Computed values

- a free-standing (201) film of 8 cation layers cut from antipolar orthorhombic (Pbca) Hf0.5Zr0.5O2, indexed on a 10.0 × 5.2 × 5.1 Å cell, Hf and Zr in alternate planes, with 3 H2O taken up on each face per 75 Å² cell: PBEsol on r²SCAN+rVV10 geometries (remark: not checked against measurements; sensitive to the arrangement of H) size of the vacuum-level shift from one face to the other 0.35 eV